First-principles data

HSE06 with spin–orbit coupling predicts that electrons in Ba2Ca3Bi4 (P21/c) has a thermoelectric power (TEP) at 600 K with doping of 1e+18 per cubic centimetre of 116 μV K⁻¹, a thermoelectric power (TEP) at 600 K with doping of 1e+19 per cubic centimetre of -208 μV K⁻¹, a thermoelectric power (TEP) at 600 K with doping of 1e+20 per cubic centimetre of -241 μV K⁻¹ and a thermoelectric power (TEP) at 600 K with doping of 1e+21 per cubic centimetre of -105 μV K⁻¹.
r2SCAN with spin–orbit coupling predicts that holes in tetragonal SiS2 (I-42d) has a peak τ-scaled power factor σS²/τ at 300 K of 17 ×10¹⁰ W/(m K² s), a peak τ-scaled power factor σS²/τ at 600 K of 40 ×10¹⁰ W/(m K² s) and a peak τ-scaled power factor σS²/τ at 900 K of 51 ×10¹⁰ W/(m K² s).
r2SCAN gives O7 Sr1 Ti2 Zn2 (Imm2) a maximum TSM electromechanical coupling k² of 9.5 %, a largest thin-film piezoelectric coefficient e_31,f of 1.33 C m⁻² and a largest energy harvesting figure of merit e_31,f²/ε of 15.8 GPa.
HSE06 gives Ba1 Mg2 S3 (Immm) an optical permittivity ε_opt of 4.57, an index of refraction of 2.14, a double refraction of 0.062, a normal-incidence reflectivity from ε_∞ of 0.131 and an α_e of 18.0 Å³ per formula unit.